When the selenium–zinc complex (Se_Si–Zn_Si) in silicon-I (charge +1, spin 1/2, about Cs symmetry, nucleus: Se with 3 Si at 2.44 to 2.45 Å and 1 Zn at 2.62 Å, part of the defect, 3.99 Å from the atom with the most spin) is calculated with HSE06 (remark: probably depends on the cell's size; the isotropic part lacks core polarization; in a test radical the isotropic part was over 25% off the all-electron value), the principal ⁷⁷Se hyperfine value (smallest in size) is -9.00 MHz, the principal ⁷⁷Se hyperfine value (middle in size) is -17.0 MHz and the principal ⁷⁷Se hyperfine value (largest in size) is -18.4 MHz.